Computed values

solution-phase equilibrium C$_{2}$H$_{3}$O$_{2}$⁻ + [Mg(H$_{2}$O)$_{6}$]²⁺ ⇌ [Mg(C$_{2}$H$_{3}$O$_{2}$)(H$_{2}$O)$_{5}$]⁺ + H$_{2}$O (solvent: water), ligand, in any protonation state: acetate by PBE0-D3(BJ)/SMD//B3LYP-D4 with 12 explicit outer waters (remark: the same calculation in ωB97M-V/SMD missed its lab check; the method's mean absolute error on like measurements is 2.2 log units) → log K for binding at 25 °C 2.3
[Al(H$_{2}$O)$_{6}$]^3+ + C$_{7}$H$_{4}$O$_{3}$^2- = [Al(C$_{7}$H$_{4}$O$_{3}$)(H$_{2}$O)$_{4}$]^+ + 2 H$_{2}$O (aqueous), ligand, in any protonation state: salicylate by DLPNO-CCSD(T)/CBS//B3LYP-D4 plus ωB97M-V/SMD solvation with no outer waters (remark: the same calculation in ωB97M-V/SMD missed its lab check; the method's mean absolute error on like measurements is 9.5 log units) → log K for binding at 25 °C 35.1
displacement of 3 H$_{2}$O from [ZrF$_{4}$(H$_{2}$O)$_{4}$] by F⁻ to yield [ZrF$_{5}$(H$_{2}$O)]⁻ in water by LC-ωPBE-D3(BJ)/SMD//B3LYP-D4 with no outer waters (remark: the same calculation in ωB97M-V/SMD missed its lab check; the method's mean absolute error on like measurements is 8.8 log units) → log K for binding at 25 °C 24.5
the aqueous equilibrium [Cd(H2O)7]²⁺ + HO2⁻ ⇌ [Cd(HO2)(H2O)5]⁺ + 2 H2O, ligand, in any protonation state: peroxide by PBE0-D3(BJ)/SMD//B3LYP-D4 with no outer waters (remark: the same calculation in ωB97M-V/SMD missed its lab check; the method's mean absolute error on like measurements is 8.8 log units; a structure keeps a stray imaginary mode) → log K for binding at 25 °C 11.1
the aqueous equilibrium [In(H2PO4)(H2O)5]²⁺ + H2PO4⁻ ⇌ [In(H2PO4)2(H2O)4]⁺ + H2O, ligand, in any protonation state: phosphate by ωB97M-V/C-PCM//B3LYP-D4 with no outer waters (remark: the same calculation in ωB97M-V/SMD missed its lab check) → log K for binding at 25 °C 15.0
reaction [Ru(H$_{2}$O)$_{6}$]³⁺ + CH$_{3}$O$_{3}$S⁻ ⇌ [Ru(CH$_{3}$O$_{3}$S)(H$_{2}$O)$_{5}$]²⁺ + H$_{2}$O in aqueous solution, ligand, in any protonation state: methanesulfonate by ωB97M-V/SMD//B3LYP-D4 with 12 explicit outer waters (remark: this method missed its lab check; the method's mean absolute error on like measurements is 1.8 log units) → log K for binding at 25 °C 0.6, standard molar Gibbs energy of reaction at 25 °C -3.3 kJ/mol
ligand-exchange equilibrium [Al(H$_{2}$O)$_{6}$]³⁺ + C$_{3}$H$_{6}$NO$_{3}$⁻ ⇄ [Al(C$_{3}$H$_{6}$NO$_{3}$)(H$_{2}$O)$_{4}$]²⁺ + 2 H$_{2}$O in aqueous medium, ligand, in any protonation state: L-serinate by DLPNO-CCSD(T)/CBS//B3LYP-D4 plus ωB97M-V/SMD solvation with no outer waters (remark: the same calculation in ωB97M-V/SMD missed its lab check; the method's mean absolute error on like measurements is 9.5 log units) → log K for binding at 25 °C 20.2
F⁻ binding to [V(H$_{2}$O)$_{6}$]³⁺ in water to give [VF(H$_{2}$O)$_{5}$]²⁺ and H$_{2}$O by ωB97M-V/SMD//B3LYP-D4 with 12 explicit outer waters (remark: this method missed its lab check; the method's mean absolute error on like measurements is 1.8 log units) → log K for binding at 25 °C 4.2, standard molar Gibbs energy of reaction at 25 °C -24.1 kJ/mol
conversion of [Cu(H$_{2}$O)$_{4}$]⁺ plus C$_{3}$H$_{4}$N$_{2}$ to [Cu(C$_{3}$H$_{4}$N$_{2}$)(H$_{2}$O)$_{2}$]⁺ plus 2 H$_{2}$O in aqueous medium, ligand, in any protonation state: imidazole by ωB97M-V/SMD//B3LYP-D4 with no outer waters (remark: this method missed its lab check; the method's mean absolute error on like measurements is 8.1 log units) → log K for binding at 25 °C 7.1, standard molar Gibbs energy of reaction at 25 °C -40.8 kJ/mol
[Sc(H$_{2}$O)$_{7}$]^3+ + SO$_{4}$^2- = [Sc(SO$_{4}$)(H$_{2}$O)$_{5}$]^+ + 2 H$_{2}$O (aqueous), ligand, in any protonation state: sulfate by LC-ωPBE-D3(BJ)/SMD//B3LYP-D4 with no outer waters (remark: the same calculation in ωB97M-V/SMD missed its lab check; the method's mean absolute error on like measurements is 8.8 log units) → log K for binding at 25 °C 18.9
reaction [Au(H$_{2}$O)$_{4}$]³⁺ + CH$_{2}$N$_{5}$⁻ ⇌ [Au(CH$_{3}$N$_{5}$)(OH)(H$_{2}$O)$_{2}$]²⁺ + H$_{2}$O in aqueous solution, ligand, in any protonation state: 5-aminotetrazolate by LC-ωPBE-D3(BJ)/SMD//B3LYP-D4 with no outer waters (remark: the same calculation in ωB97M-V/SMD missed its lab check; the method's mean absolute error on like measurements is 8.8 log units) → log K for binding at 25 °C 40.8
[Ga(H$_{2}$O)$_{6}$]^3+ + C$_{2}$H$_{3}$N <=> [Ga(C$_{2}$H$_{3}$N)(H$_{2}$O)$_{5}$]^3+ + H$_{2}$O (aqueous), ligand, in any protonation state: acetonitrile by ωB97M-V/SMD//B3LYP-D4 with no outer waters (remark: this method missed its lab check; the method's mean absolute error on like measurements is 8.1 log units) → log K for binding at 25 °C -2.6, standard molar Gibbs energy of reaction at 25 °C 14.8 kJ/mol